Calculated properties

| Formula | Space group | Theory | Ag 4d PDOS per atom integrated over occupied states | Ag 4d-band center vs. VBM (occupied states) [eV] | Ta 5d PDOS per atom integrated over occupied states | Ta 5d-band center vs. VBM (occupied states) [eV] | O 2p PDOS per atom integrated over occupied states | O 2p-band center vs. VBM (occupied states) [eV] |
|---|---|---|---|---|---|---|---|---|
| Ag2Ta2O3F6 | P212121 | r2SCAN meta-GGA | 10 | -0.49 | 2.2 | -4.87 | 4.9 | -3.18 |